Computed values

compound & space group & case & functional & remark & result \\
\hline
Ba$_3$ScNb$_2$O$_9$ & P$\bar{3}$m1, no. 164 & - & PBEsol+DMFT & - & largest paramagnetic-state d-shell local moment at long times 0.190 μ_B; largest equal-time local magnetic moment of any d shell 1.408 μ_B \\
CsCaInBr$_6$ & P312, no. 149 & - & PBEsol & - & ΔH$_f$ -1.62 eV atom⁻¹ \\
PdPtSn & P-62m & Bi substituting for Sn (next to 6 Pd and 3 Pt), 1 in 9 & LDA & - & D(E) averaged from about 0.4 eV below to about 0.4 eV above E$_F$ 0.255 states/eV per atom \\
H4Mn2P2SO9 & P1 & far pair & HSE06 & not the ground state & calculated occupied-unoccupied gap 2.169 eV; total spin moment per cell 16 μ_B; largest atomic spin magnetic moment 3.563 μ_B \\
AlIn$_4$As$_2$Sb$_3$ & Cm, no. 8 & - & r2SCAN & - & calculated VBM–CBM gap 0.20 eV \\
Sc2AuAl3 & P63/mmc & (10-10) surface, 4.6 Å film & r2SCAN & - & γ$_{surf}$ 1.40 J/m² \\
Mg$_6$Ag$_5$Sn & C2/m, no. 12 & - & MS-B86bl & - & D(E) averaged from about 0.4 eV below to about 0.4 eV above E$_F$ 0.281 states/eV per atom \\
NaScAs2O7 & C2 & Sn substituting for As, 25% Sn & optB88-vdW & - & total spin moment per cell 1 μ_B; largest atomic spin magnetic moment 0.557 μ_B \\
Ba2Rh5Ge4 & Fmmm & neutral N interstitial, 33-atom cell, from the pure elements & AM05 & doubtful: it includes the strain energy of another functional's geometry & formation energy E$_f$ 0.29 eV \\
GaAlSb$_2$ & Pca2$_1$, no. 29 & - & PET-OMat-S (machine-learned potential) & - & volume per atom 27.5 A^3/atom \\
Mg3Y3Ir2Au & P-62m & - & MACE-MPA-0 (machine-learned potential) & - & ΔH$_f$ -0.69 eV atom⁻¹ \\
SrRhAs & P6$_3$/mmc, no. 194 & - & PET-OMat-S (machine-learned potential) & - & c$_{44}$ 24.43 GPa; Voigt-Reuss-Hill Poisson ratio ν$_{VRH}$ 0.330; longitudinal sound speed in the polycrystalline material 4.047 km s⁻¹; transverse acoustic velocity v$_T$ in polycrystalline form 2.037 km s⁻¹; Debye temperature Θ$_D$ from the average sound velocity 236.4 K \\